compound & system & functional & remark & ΔE_ads for the molecularly adsorbed state (negative = stable) [eV] \\
\hline
a-SiO2 (4.1 OH/nm²) & (cyclopentadienyl)tris(dimethylamido)hafnium adsorbed on a full inhibitor layer of HCOOH (bound by HCOOH + OH* → CHO2* + H2O; 4.1 per nm²), 1.45 nm² cell & ωB97M-V//r2SCAN+rVV10 & not checked against measurements; one patch of a glass that a learned potential made; the slab has a lower form & -0.72 \\
Ru (0001), bare & MoO2Cl2 adsorbed on a full inhibitor layer of bis(dimethylamino)dimethylsilane (bound by SiMe2(NMe2)2 → SiC6H17N2* + ½ H2; 1.9 per nm²), 1.57 nm² cell & optB88-vdW//r2SCAN+rVV10 & not checked against measurements; it binds more strongly between the inhibitors; the adsorbed precursor is ionized, so this holds only at about one per cell & -1.05 \\
beta-Si3N4 (0001) with 6.0 OH and 6.0 NH groups per nm² & bis(ethylcyclopentadienyl)ruthenium adsorbed on a full inhibitor layer of (dimethylamino)trimethylsilane (bound by SiMe3(NMe2) + H* → SiC3H9* + C2H7N; 2.0 per nm²), less one molecule per cell,, 1.50 nm² cell & optB88-vdW//r2SCAN+rVV10 & not checked against measurements; the slab has a lower form & -1.39 \\
bare W(110) & Mo(CO)6 adsorbed on a full inhibitor layer of methanesulfonic acid (bound by MeSO3H → CH3SO3* + ½ H2; 6.1 per nm²), less one molecule per cell,, 1.48 nm² cell & rev-vdW-DF2//r2SCAN+rVV10 & not checked against measurements; the reference layer relaxed to a lower form & -0.31 \\